Relaxed structures from a DFT study of SiH3SiH2 adsorbed on Si-terminated Mo3Si(110) precovered with 3.0 CO per nm²

They can include metastable forms and reference structures, such as a clean host or a free molecule. Learned potentials proposed many of the starting structures, and made any amorphous part.

A slab (C4H5Mo48O4Si26), relaxed in rev-vdW-DF2 with the first 32 atoms held:
87
Lattice="11.9807 0 0 -3.9936 11.2955 0 0 0 22.5" pbc="T T F"
Si 5.99 0 6
Si 9.984 1.412 6
Si 1.997 2.824 6
Si 5.99 4.236 6
Si -1.997 5.648 6
Si 1.997 7.06 6
Si 5.99 8.472 6
Si -1.997 9.884 6
Mo 0.499 0.706 6.865
Mo 3.494 0.706 6.865
Mo -0.499 3.53 6.865
Mo 8.486 3.53 6.865
Mo 4.493 6.354 6.865
Mo 7.488 6.354 6.865
Mo 0.499 9.178 6.865
Mo 3.494 9.178 6.865
Mo 7.987 0.706 7.729
Mo 5.99 2.118 7.729
Mo 3.994 3.53 7.729
Mo 1.997 4.942 7.729
Mo 0 6.354 7.729
Mo -1.997 7.766 7.729
Mo 7.987 9.178 7.729
Mo 5.99 10.589 7.729
Mo 1.498 2.118 8.594
Mo 10.483 2.118 8.594
Mo 6.489 4.942 8.594
Mo 9.485 4.942 8.594
Mo 2.496 7.766 8.594
Mo 5.491 7.766 8.594
Mo -1.498 10.589 8.594
Mo 1.498 10.589 8.594
Si 3.999 1.421 9.427
Si 7.985 2.821 9.414
Si 0.005 4.241 9.425
Si 3.987 5.659 9.428
Si 7.999 7.075 9.43
Si 0.001 8.477 9.432
Si 4 9.892 9.425
Si -3.978 11.292 9.425
Mo 9.473 0.598 10.316
Mo 6.546 0.786 10.315
Mo 5.393 3.482 10.314
Mo 2.546 3.617 10.318
Mo 1.434 6.276 10.344
Mo -1.436 6.433 10.32
Mo 6.552 9.249 10.315
Mo -2.541 9.099 10.383
Mo 2.014 0.746 11.133
Mo 0.01 2.131 11.146
Mo 9.983 3.506 11.117
Mo 7.962 4.937 11.118
Mo 4.015 7.787 11.134
Mo 2.001 9.19 11.141
Mo 0.013 10.598 11.131
Mo 5.996 6.372 11.15
Mo 7.57 2.242 12.024
Mo 0.394 4.822 12.242
Mo 7.583 10.75 12.22
Mo 4.41 1.995 12.275
Mo 3.591 5.109 12.25
Mo 8.409 7.608 12.27
Mo -0.412 7.812 12.274
Mo 4.394 10.469 12.27
Si 9.957 5.603 12.61
Si 6.02 0.052 12.668
Si 9.91 1.358 12.671
Si 2.057 2.921 12.677
Si 5.952 4.157 12.666
Si 2.012 7.063 12.655
Si 6.056 8.558 12.68
Si -1.982 9.981 12.698
H 0.574 4.782 14.061
H 8.428 7.735 14.096
Si -1.936 8.22 14.206
C 7.533 10.768 14.239
C 4.548 2.013 14.296
C 3.591 5.093 14.271
C 4.35 10.596 14.291
Si -0.022 6.329 14.388
H -1.215 5.929 15.239
O 3.603 5.098 15.428
H 1.039 6.633 15.408
O 4.319 10.633 15.446
O 7.532 10.785 15.396
O 4.596 2.007 15.451
H -1.998 8.428 15.681

A slab (C4H5Mo48O4Si26), relaxed in rev-vdW-DF2 with the first 32 atoms held:
87
Lattice="11.9807 0 0 -3.9936 11.2955 0 0 0 22.5" pbc="T T F"
Si 5.99 0 6
Si 9.984 1.412 6
Si 1.997 2.824 6
Si 5.99 4.236 6
Si -1.997 5.648 6
Si 1.997 7.06 6
Si 5.99 8.472 6
Si -1.997 9.884 6
Mo 0.499 0.706 6.865
Mo 3.494 0.706 6.865
Mo -0.499 3.53 6.865
Mo 8.486 3.53 6.865
Mo 4.493 6.354 6.865
Mo 7.488 6.354 6.865
Mo 0.499 9.178 6.865
Mo 3.494 9.178 6.865
Mo 7.987 0.706 7.729
Mo 5.99 2.118 7.729
Mo 3.994 3.53 7.729
Mo 1.997 4.942 7.729
Mo 0 6.354 7.729
Mo -1.997 7.766 7.729
Mo 7.987 9.178 7.729
Mo 5.99 10.589 7.729
Mo 1.498 2.118 8.594
Mo 10.483 2.118 8.594
Mo 6.489 4.942 8.594
Mo 9.485 4.942 8.594
Mo 2.496 7.766 8.594
Mo 5.491 7.766 8.594
Mo -1.498 10.589 8.594
Mo 1.498 10.589 8.594
Si 3.996 1.401 9.429
Si 7.977 2.808 9.423
Si -0.001 4.249 9.414
Si 3.984 5.646 9.427
Si 7.981 7.057 9.438
Si -0.004 8.465 9.426
Si 3.996 9.877 9.43
Si 7.988 11.287 9.424
Mo 9.439 0.61 10.321
Mo 5.429 3.446 10.315
Mo 2.517 3.634 10.312
Mo 1.44 6.29 10.319
Mo -1.453 6.43 10.321
Mo -2.552 9.095 10.318
Mo 6.551 9.256 10.342
Mo 6.591 0.76 10.374
Mo 0.012 2.127 11.111
Mo 9.976 3.542 11.117
Mo 5.978 6.325 11.131
Mo 2.004 9.17 11.126
Mo -0.025 10.57 11.123
Mo 1.988 0.706 11.152
Mo 7.969 4.919 11.155
Mo 3.988 7.761 11.153
Mo 4.39 2.005 12.029
Mo 0.384 4.8 12.236
Mo -0.4 7.913 12.249
Mo 7.563 10.729 12.242
Mo 7.609 2.234 12.278
Mo 3.591 5.059 12.273
Mo 8.372 7.622 12.268
Mo 4.478 10.494 12.289
Si 10.014 1.45 12.614
Si 2.053 2.893 12.666
Si 5.952 4.158 12.689
Si -1.963 5.71 12.659
Si 1.95 6.987 12.667
Si 6.003 8.456 12.659
Si -2.07 9.802 12.668
Si 1.895 11.269 12.683
H 7.537 2.16 14.112
H 7.647 10.591 14.066
Si 7.524 0.483 14.214
C 0.398 4.775 14.258
C 3.631 4.904 14.291
C 8.384 7.67 14.286
C -0.389 7.9 14.271
Si 5.993 10.636 14.396
H 9.958 0.598 15.246
O 0.392 4.744 15.414
O 3.656 4.848 15.446
O 8.384 7.677 15.443
O -0.37 7.916 15.427
H 6.069 9.536 15.416
H 7.28 0.46 15.685

A slab (C4H5Mo48O4Si26), relaxed in rev-vdW-DF2 with the first 32 atoms held:
87
Lattice="11.9807 0 0 -3.9936 11.2955 0 0 0 22.5" pbc="T T F"
Si 5.99 0 6
Si 9.984 1.412 6
Si 1.997 2.824 6
Si 5.99 4.236 6
Si -1.997 5.648 6
Si 1.997 7.06 6
Si 5.99 8.472 6
Si -1.997 9.884 6
Mo 0.499 0.706 6.865
Mo 3.494 0.706 6.865
Mo -0.499 3.53 6.865
Mo 8.486 3.53 6.865
Mo 4.493 6.354 6.865
Mo 7.488 6.354 6.865
Mo 0.499 9.178 6.865
Mo 3.494 9.178 6.865
Mo 7.987 0.706 7.729
Mo 5.99 2.118 7.729
Mo 3.994 3.53 7.729
Mo 1.997 4.942 7.729
Mo 0 6.354 7.729
Mo -1.997 7.766 7.729
Mo 7.987 9.178 7.729
Mo 5.99 10.589 7.729
Mo 1.498 2.118 8.594
Mo 10.483 2.118 8.594
Mo 6.489 4.942 8.594
Mo 9.485 4.942 8.594
Mo 2.496 7.766 8.594
Mo 5.491 7.766 8.594
Mo -1.498 10.589 8.594
Mo 1.498 10.589 8.594
Si 3.998 1.403 9.434
Si 7.975 2.809 9.431
Si 0.009 4.246 9.421
Si 3.996 5.641 9.418
Si 7.983 7.062 9.434
Si -0.001 8.467 9.423
Si 3.987 9.883 9.435
Si 7.981 11.294 9.416
Mo 9.429 0.625 10.32
Mo 5.439 3.45 10.315
Mo 2.558 3.594 10.323
Mo 1.484 6.247 10.311
Mo -1.445 6.435 10.32
Mo -2.598 9.117 10.311
Mo 6.536 9.268 10.341
Mo 6.546 0.779 10.384
Mo 1.978 0.695 11.145
Mo 0.015 2.132 11.119
Mo 9.985 3.553 11.119
Mo 5.992 6.339 11.131
Mo 3.991 7.764 11.14
Mo 1.997 9.16 11.133
Mo -0.04 10.565 11.126
Mo 7.98 4.935 11.153
Mo -0.419 7.892 12.031
Mo 4.366 1.985 12.23
Mo 3.61 5.092 12.233
Mo 7.559 10.737 12.235
Mo 7.612 2.237 12.278
Mo 0.401 4.827 12.272
Mo 8.391 7.632 12.285
Mo 4.472 10.486 12.262
Si 10.016 1.459 12.617
Si 2.025 2.898 12.667
Si 5.946 4.143 12.673
Si -1.97 5.694 12.671
Si 1.924 6.996 12.667
Si 6.009 8.457 12.658
Si -2.066 9.787 12.675
Si 1.901 11.253 12.697
H 7.511 2.178 14.104
H 7.668 10.592 14.054
Si 7.576 0.486 14.204
C 4.354 2.056 14.248
C 0.379 4.952 14.293
C 3.62 5.165 14.256
C 8.511 7.701 14.302
Si 6.008 10.62 14.378
H 9.969 0.581 15.232
O 4.348 2.067 15.406
O 0.366 4.987 15.448
O 3.644 5.232 15.409
H 6.082 9.518 15.397
O 8.556 7.726 15.458
H 7.358 0.468 15.678

A slab (C4H5Mo48O4Si26), relaxed in rev-vdW-DF2 with the first 32 atoms held:
87
Lattice="11.9807 0 0 -3.9936 11.2955 0 0 0 22.5" pbc="T T F"
Si 5.99 0 6
Si 9.984 1.412 6
Si 1.997 2.824 6
Si 5.99 4.236 6
Si -1.997 5.648 6
Si 1.997 7.06 6
Si 5.99 8.472 6
Si -1.997 9.884 6
Mo 0.499 0.706 6.865
Mo 3.494 0.706 6.865
Mo -0.499 3.53 6.865
Mo 8.486 3.53 6.865
Mo 4.493 6.354 6.865
Mo 7.488 6.354 6.865
Mo 0.499 9.178 6.865
Mo 3.494 9.178 6.865
Mo 7.987 0.706 7.729
Mo 5.99 2.118 7.729
Mo 3.994 3.53 7.729
Mo 1.997 4.942 7.729
Mo 0 6.354 7.729
Mo -1.997 7.766 7.729
Mo 7.987 9.178 7.729
Mo 5.99 10.589 7.729
Mo 1.498 2.118 8.594
Mo 10.483 2.118 8.594
Mo 6.489 4.942 8.594
Mo 9.485 4.942 8.594
Mo 2.496 7.766 8.594
Mo 5.491 7.766 8.594
Mo -1.498 10.589 8.594
Mo 1.498 10.589 8.594
Si 11.975 0.012 9.444
Si 3.995 1.409 9.423
Si 7.987 2.82 9.432
Si -0.001 4.24 9.421
Si 3.995 5.642 9.423
Si 8.003 7.078 9.436
Si -0.001 8.484 9.436
Si 3.993 9.879 9.426
Mo 9.424 0.624 10.326
Mo 6.58 0.761 10.313
Mo 5.439 3.445 10.32
Mo 2.517 3.636 10.309
Mo 1.476 6.257 10.313
Mo -1.437 6.436 10.312
Mo 6.538 9.251 10.312
Mo -2.585 9.152 10.375
Mo 2.009 0.731 11.114
Mo 0.007 2.129 11.145
Mo 9.983 3.545 11.131
Mo 7.988 4.942 11.138
Mo 5.985 6.331 11.125
Mo 0.015 10.602 11.137
Mo 3.994 7.758 11.15
Mo 2.007 9.175 11.156
Mo 4.408 1.988 12.033
Mo -0.403 7.872 12.023
Mo 4.424 10.45 12.217
Mo 7.493 10.733 12.234
Mo 7.567 2.242 12.285
Mo 0.402 4.822 12.266
Mo 3.599 5.05 12.259
Mo 8.397 7.611 12.268
Si 9.945 1.433 12.647
Si 6.038 8.462 12.631
Si 6.048 0.084 12.673
Si 2.062 2.886 12.669
Si 5.968 4.188 12.67
Si -1.957 5.691 12.664
Si 1.936 6.982 12.672
Si -1.98 9.824 12.747
H 4.39 10.539 14.045
C 7.46 2.16 14.304
C 0.39 4.901 14.291
C 3.635 4.949 14.283
C 8.462 7.483 14.284
Si 6.054 10.578 14.384
Si -3.191 10.86 14.46
H 1.268 0.925 14.88
H 9.884 0.438 15.338
H 6.1 9.358 15.264
O 0.377 4.915 15.447
O 3.657 4.921 15.438
O 8.454 7.366 15.434
O 7.42 2.127 15.459
H -3.309 10.003 15.679

A slab (C4Mo48O4Si24), relaxed in rev-vdW-DF2 with the first 32 atoms held:
80
Lattice="11.9807 0 0 -3.9936 11.2955 0 0 0 22.5" pbc="T T F"
Si 5.99 0 6
Si 9.984 1.412 6
Si 1.997 2.824 6
Si 5.99 4.236 6
Si -1.997 5.648 6
Si 1.997 7.06 6
Si 5.99 8.472 6
Si -1.997 9.884 6
Mo 0.499 0.706 6.865
Mo 3.494 0.706 6.865
Mo -0.499 3.53 6.865
Mo 8.486 3.53 6.865
Mo 4.493 6.354 6.865
Mo 7.488 6.354 6.865
Mo 0.499 9.178 6.865
Mo 3.494 9.178 6.865
Mo 7.987 0.706 7.729
Mo 5.99 2.118 7.729
Mo 3.994 3.53 7.729
Mo 1.997 4.942 7.729
Mo 0 6.354 7.729
Mo -1.997 7.766 7.729
Mo 7.987 9.178 7.729
Mo 5.99 10.589 7.729
Mo 1.498 2.118 8.594
Mo 10.483 2.118 8.594
Mo 6.489 4.942 8.594
Mo 9.485 4.942 8.594
Mo 2.496 7.766 8.594
Mo 5.491 7.766 8.594
Mo -1.498 10.589 8.594
Mo 1.498 10.589 8.594
Si 0.014 0.001 9.428
Si 3.98 1.411 9.428
Si 7.985 2.836 9.425
Si -0.009 4.234 9.438
Si 3.986 5.656 9.438
Si 7.995 7.052 9.437
Si 0.009 8.473 9.438
Si 3.996 9.871 9.425
Mo 9.42 0.613 10.312
Mo 6.555 0.798 10.312
Mo 5.397 3.468 10.316
Mo 2.51 3.637 10.313
Mo 1.44 6.29 10.32
Mo -1.44 6.417 10.32
Mo -2.51 9.07 10.313
Mo 6.584 9.239 10.317
Mo -0.017 2.102 11.149
Mo 5.991 6.354 11.148
Mo 0.018 10.606 11.149
Mo 1.997 0.706 11.157
Mo 9.962 3.503 11.152
Mo 7.972 4.926 11.16
Mo 4.01 7.781 11.16
Mo 2.02 9.204 11.151
Mo 4.424 2.029 12.068
Mo 7.52 2.176 12.116
Mo 4.461 10.531 12.115
Mo 7.556 10.678 12.069
Mo 0.391 4.8 12.238
Mo -0.389 7.909 12.236
Mo 3.586 5.077 12.265
Mo 8.396 7.63 12.265
Si 6.04 0.068 12.687
Si 9.934 1.344 12.688
Si 2.058 2.893 12.661
Si 5.952 4.166 12.683
Si -1.958 5.704 12.662
Si 1.959 7.002 12.662
Si 6.031 8.541 12.684
Si -2.058 9.814 12.661
C 0.401 4.79 14.262
C 3.641 4.974 14.287
C 8.36 7.722 14.288
C -0.383 7.931 14.26
O 0.4 4.773 15.418
O 3.672 4.943 15.442
O 8.338 7.746 15.443
O -0.369 7.958 15.415
